rhombohedral RbNaO [R-3m] by vdW-DF3-opt2 => magnetization M 0.0 μB per atom
ilmenite FeTiO₃ by r²SCAN+rVV10 => magnetization M 0.8 μB per atom
orthorhombic CdCrO₃ [Pnma] by r²SCAN+U => cell volume per atom 10 Å³ per atom
Nb2N3 [Pnma] by DFT-r2SCAN => ρ 7.55 g/cm3, energy relative to competing phases 74 meV atom⁻¹, crystal binding energy relative to isolated atoms 6.51 eV atom⁻¹, density of states at the Fermi energy 0.37 per eV per atom
orthorhombic Na₂MnS₂ [Ibam] by DFT-PBE => magnetization M 0.0 μB per atom
LiMn3Cr2O8 [P1] by r²SCAN+U => E_f -2.2 eV atom⁻¹
orthorhombic IrIn₂ [Fddd] by DFT-r2SCAN => E_f -0.3 eV atom⁻¹
tetragonal NpF₄ [I422] by LAK => band gap calculated with the LAK functional 1.35 eV